DFT results

Sr2CuO2Br2 [I4/mmm], +2.25% uniaxial strain along [001] by rev-vdW-DF2+U => density of electronic states g(E) within roughly 0.2 eV on either side of the Fermi level 0.117 states/eV per atom
InGaSc2N4 [P-42m, no. 111], lattice fixed to that of InGaAl2N4 by SevenNet-l3i5+D3(BJ) (machine-learned potential) => G_Hill 27.69 GPa, isotropic Young's modulus in the Voigt–Reuss–Hill (VRH) scheme 80.26 GPa, elastic stiffness coefficient c11 280.2 GPa, elastic stiffness coefficient c12 267.8 GPa, elastic stiffness coefficient c13 249.5 GPa, elastic stiffness coefficient c33 282.6 GPa
B20 CoGe [P213] by r2SCAN => V/N 12.0 Å³/atom
RuCoNi2Si8 [P4mm], -0.5% biaxial strain in the (001) plane by PET-OMat-S (machine-learned potential) => V/N 13.6 Å³/atom
strontium titanate (SrTiO3) [Amm2, no. 38], [100] axis strained uniaxially by -0.8% by PBEsol => minimum optical phonon frequency ω_min at the Γ point (imaginary modes negative) 97.18 cm-1, long-wavelength refractive index n∞ averaged over polarisation directions 2.482 [experimental value: unstrained SrTiO3 (cubic perovskite, Pm-3m): refractive index 2.38 (single crystal, n0)]
TiV2NbO8 [Immm, no. 71] by PBEsol => net magnetization 0.25 Bohr magnetons per atom
In2GaAl2P5 [Cm, no. 8], -3% biaxial strain parallel to (001) by PBE => V/N 22.1 Å³/atom
buetschliite (K2CaC2O6), +1.5% biaxial strain parallel to (0001) by PBEsol+D3 => hole eff. mass (directional harmonic avg.) 2.304 m₀
CdSnSTe [P4/mmm, no. 123] by PET-OMat-S (machine-learned potential) (remark: without LO-TO splitting) => highest-frequency Γ mode without LO–TO splitting 157 cm-1
Ca2ZrHfO6 [P4/mmm, no. 123] by PBEsol (remark: doubtful) => hole eff. mass (directional harmonic avg.) 1.272 m₀
ordered Ta0.5Nb0.5O2 [P21/c, no. 14] by SevenNet-0 (machine-learned potential) => V/N 12.2 Å³/atom
ordered MgS0.5Se0.5 [P-4m2, no. 115] by MACE-MPA-0 (machine-learned potential) => G_Hill 18.40 GPa, isotropic Young's modulus in the Voigt–Reuss–Hill (VRH) scheme 49.43 GPa, elastic stiffness coefficient c11 82.80 GPa, elastic stiffness coefficient c12 28.44 GPa, elastic stiffness coefficient c13 45.43 GPa, elastic stiffness coefficient c33 68.20 GPa